According to PBEsol, YNiAs [P6₃/mmc] has an incompressibility of 119 GPa. At the r2SCAN level, Sc₇B₈O₃ [P6̄m2] shows an incompressibility of 191 GPa. At the r2SCAN level, Mg₄CuAg₃Sb₄ [P4̄3m] shows an incompressibility of 67 GPa. According to r2SCAN, arsenopyrite-type FeAsSe has an incompressibility of 136 GPa. According to PBEsol, OsZn₅ [Immm] has an incompressibility of 153 GPa. According to r2SCAN, antiperovskite Nd₃InN has an incompressibility of 81 GPa. According to r2SCAN+rVV10, Li₃MgV₄Co₅Ge₅ [Imm2] has an incompressibility of 161 GPa. According to r2SCAN, BaSrAg₂O₄ [P4/mmm] has an incompressibility of 101 GPa. According to r2SCAN+U, TlTiVO₅ [Pna2₁] has an incompressibility of 57 GPa. At the r2SCAN level, Ag3Zn2Ga [P-3m1] shows an incompressibility of 100 GPa. According to r2SCAN, Pb₃Re₃O₁₁ [Pn3̄] has an incompressibility of 134 GPa. At the r2SCAN level, Cs₂BaPbV₂O₈ [P2₁] shows an incompressibility of 20 GPa. According to r2SCAN, CaAcSb2 [P63/mmc] has an incompressibility of 42 GPa. At the r2SCAN level, Ni₅CuZn₃ [I4mm] shows an incompressibility of 179 GPa. According to r2SCAN, ZnGaGeN₃ [C222] has an incompressibility of 192 GPa. At the r2SCAN level, Ta₄N₅ [I4/m] shows an incompressibility of 313 GPa. According to r2SCAN, Mg2BeB3CN [P3m1] has an incompressibility of 188 GPa. According to r2SCAN+rVV10, Li4Pd2GeTe [P-4m2] has an incompressibility of 66 GPa. According to r2SCAN, ThSiC₂ [I4̄2d] has an incompressibility of 167 GPa. According to r2SCAN+rVV10, K₅(O₂)Br₃ [Pcca] has an incompressibility of 18 GPa. At the r2SCAN+rVV10 level, MgBeTeS [R3m] shows an incompressibility of 59 GPa. At the r2SCAN level, RbInSn3Ge2 [Cmc21] shows an incompressibility of 41 GPa. According to r2SCAN, Cs₃AlCH₂Te₂ [Pbca] has an incompressibility of 11 GPa. According to r2SCAN, HfZrRuPtSnTe [Pmm2] has an incompressibility of 145 GPa.